zinc-blende InP (space group #216), In antisite on the P site (In_P), charge -1, spin 1/2, about Cs symmetry, nucleus: In with 4 P at 2.55 to 2.56 Å, 6.51 Å from the atom with the most spin, mean of 2 alike
functional: DD-PBE0 on HSE06 geometries
remark: the isotropic part lacks core polarization
isotropic hyperfine coupling constant a_iso for ¹¹⁵In: 73.6 MHz
axial component of the ¹¹⁵In hyperfine tensor, (A∥ − a_iso)/2: 6.85 MHz

polar o-Hf0.75Zr0.25O2 with 6.25% of the cations replaced by Si, stress-free, one quasi-random Hf23Zr7Si2O64 cell, uniform polarization reversal through the tetragonal structure
functional: r2SCAN meta-GGA
remark: not checked against measurements; the tetragonal structure is distorted
transition-state energy for polarization switching, relative to the initial polar state: 17.4 meV per formula unit
energy difference between the reversed and initial states at fixed dopant positions: -0.1 meV per formula unit
ferroelectric polarization Ps along c, half of the total reversal 2P_s: 38.7 μC/cm²

Mg_5 cluster on clean Si-Co-Si-trilayer-terminated CoSi2(111), unreacted with the surface
functional: RPBE
remark: the same calculation in r2SCAN+rVV10 missed its lab check; a larger cell may hold a lower, longer shape
E(heaped or upright) − E(flat-lying): 0.01 eV

bulk solid phase of CaO (space group Fm-3m), etch reaction CaO(s) + 2 HCl(g) + 2 pyridine(g) → CaCl2(py)2(g) + H2O(g) (py = pyridine)
functional: HSE06-D3(BJ)//r2SCAN+rVV10
remark: only r2SCAN+rVV10 has a lab check's verdict
ΔE_rxn per atom removed (overall reaction): -1.37 eV

rocksalt SrO/BaO (111) superlattice, 2 and 2 cation planes in turn, stress-free
functional: HSE06 on r2SCAN+rVV10 geometries
remark: not checked against measurements
energy of mixing from 0.5 NaCl-type SrO + 0.5 NaCl-type BaO: 46.2 meV per formula unit

gas-phase reaction CpRh(CO)2 + PH3 → Rh(PH2)(CO)2 + C5H6
functional: transition-state theory with Eckart tunneling on PW6B95-D3(BJ)//ωB97X-D3(BJ)
remark: the same calculation in ωB97M-V missed its lab check on rates
log₁₀ of the rate coefficient in cm³ molecule⁻¹ s⁻¹ at 100 °C in the high-pressure limit: -28.2
log₁₀ of the rate coefficient in cm³ molecule⁻¹ s⁻¹ at 200 °C in the high-pressure limit: -25.1
log₁₀ of the rate coefficient in cm³ molecule⁻¹ s⁻¹ at 300 °C in the high-pressure limit: -23.1
log₁₀ of the rate coefficient in cm³ molecule⁻¹ s⁻¹ at 400 °C in the high-pressure limit: -21.7

bare GaN(10-10) surface, ordered monolayer of the carboxylic acid C7H5F9O2 (R-COOH → RCOO* + H*, R = 1H,1H,2H,2H-perfluorohexyl, H* on a surface anion), 2.43 molecules per nm², 2 per cell
functional: rev-vdW-DF2
number of gauche torsions along the tails, Ng: 0 per cell
mean number of surface anchoring bonds: 2 per molecule
mean O_ads–Ga_surf bond length: 1.99 Å

monoclinic ZrO2 (space group #14), N in an interstitial position (N_i), net spin 0 μB at charge -1 and 1 μB at charge -2
functional: r2SCAN meta-GGA
remark: a lower electronic state was found; one charge is never the lowest (negative U); one vibration describes it poorly; the host also self-traps holes; such barriers missed their lab check, and real ones can be far lower
Eb,p (classical, CC diagram, q = -2 before capture): 0.20 eV

O4 Si1 Zr1 (space group #141), vacancy–F defect pair (V_Si–F_O), charge 0, spin 1/2, about Cs symmetry, nucleus: Si with 4 O at 1.62 to 1.63 Å, 3.38 Å from the atom with the most spin
functional: r2SCAN on HSE06 geometries
remark: the isotropic part lacks core polarization
²⁹Si isotropic hf coupling (Axx + Ayy + Azz)/3: 0.28 MHz
²⁹Si dipolar hyperfine coupling T (A∥ = a_iso + 2T): -0.38 MHz

theta-Al2O3 (space group C2/m), Be migration by the interstitial mechanism, path: the lowest for long-range travel along one line, charge +2
functional: DFT (PBEsol)
remark: a rival form or path lies close; not checked against measurements
lowest principal value of the elastic dipole difference, saddle point minus orientation-averaged ground state (positive = expansive): -10.8 eV
intermediate principal value of the saddle-point elastic dipole tensor relative to the orientation-averaged ground state (positive = expansive): -2.3 eV
maximum eigenvalue of the elastic dipole difference P_saddle − ⟨Pgs⟩, with ⟨ ⟩ the average over orientations (positive = expansive): 13.6 eV

amorphous oxide of Ga and Zn in the atomic ratio 1:2, O atom (bonded to 1 Ga and 3 Zn at 1.89 to 2.09 Å) (the 2nd highest in coupling of 3 such), defect-free, quenched sample 5
functional: r2SCAN with semicore states
remark: such values missed their lab check; a learned potential made the glass
¹⁷O QCC (C_Q): 2.32 MHz

amorphous In-Ga-Zn-O (In:Ga:Zn = 2:1:3), O atom (neighbours Ga at 1.86 Å (which has 4 O), Zn at 1.99 Å (4 O), Zn at 2.09 Å (4 O), In at 2.18 Å (6 O)), defect-free, quenched sample 7, 1 eV broadening, energy scale calibrated to ZnO's measured peak
functional: LAK with a full core hole on r2SCAN geometries
remark: such values missed their lab check; a learned potential made the glass
onset energy of the oxygen K-edge NEXAFS spectrum at the 0.25 Mb level: 532.72 eV
O K-edge XAS centroid (528–548 eV): 538.19 eV
O K-edge absorption peak energy (single peak): 535.0 eV

sphalerite-type GaN with Ca and Sn occupying 16.7% and 16.7% of the cation sublattice, respectively, stress-free, one quasi-random Ga32Ca8Sn8N48 cell
functional: DFT (PBEsol)
remark: not checked against measurements
a lattice parameter: 4.690 Å

Sn(N(CH3)2)4(g) + OH(g) → Sn(CH3NCH2)(N(CH3)2)3(g) + H2O(g)
functional: ωB97M-V//ωB97X-D3(BJ)
enthalpy change of the reaction at 298 K: -115.5 kJ mol⁻¹
Gibbs free energy of reaction at 100 °C and 1 bar: -126.9 kJ mol⁻¹
Gibbs free energy of reaction at 200 °C and 1 bar: -130.2 kJ mol⁻¹
Gibbs free energy of reaction at 300 °C and 1 bar: -133.6 kJ mol⁻¹
Gibbs free energy of reaction at 400 °C and 1 bar: -137.0 kJ mol⁻¹

bare TiN(100) surface, C atom (in C2H6N; bonded to 3 H and N; one of 2 alike) of the adsorbed product of the step ZrCp(NMe2)3 → Zr(C5H5)(NMe2)2* + NMe2*, coverage 0.86 per nm²
functional: r2SCAN ΔSCF on r2SCAN+rVV10 geometries
remark: its lab check passed, but had no case like this; the program warned about the relaxation's electronic state; the product may have lower forms; the hole is probably overscreened in this small cell
C 1s core-level binding energy (CLBE, Fermi-level reference, aligned to one measured peak): 286.21 eV

bulk InSb (F-43m) in which 3.12% of the antimony sites are occupied by sulfur (impurity density 4.5×10²⁰ cm⁻³), periodic array of neutral dopants, at the undoped r2SCAN+rVV10 lattice, no spin-orbit coupling
functional: TASK on r2SCAN geometries
remark: the same calculation in HSE06 missed its lab check
calculated Δ(EC − EV) of the pristine host with the same density n of jellium-compensated electrons: -0.009 eV